Computed values

With LAK + Boltzmann transport, we obtain for fluorine adsorption system on fcc rhodium (100) with one adsorbed atom per cell (surface area per cell: 116 Å²) (remark: the same calculation in r2SCAN missed its lab check) a diffuseness 1 - p of electron scattering (share of drift momentum lost, 0 if specular) of 0.539, an added resistivity times thickness per surface of a thick film of 3.56 μΩ cm nm, a diffuse-scattering cross-section per defect of 11.5 Å² and a rise in resistivity times thickness over the clean surface's, scaled to one defect per nm² of 0.76 μΩ cm nm.

Calculations on fcc Ir(100) roughened by 0.25 monolayer of its own atoms on random lattice sites (mean of 2 samples, 118 Å² surface cell) with PBEsol + Boltzmann transport (remark: the same calculation in r2SCAN missed its lab check) yield a diffuseness 1 - p of electron scattering (share of drift momentum lost, 0 if specular) of 0.712 and an added resistivity times thickness per surface of a thick film of 5.23 μΩ cm nm.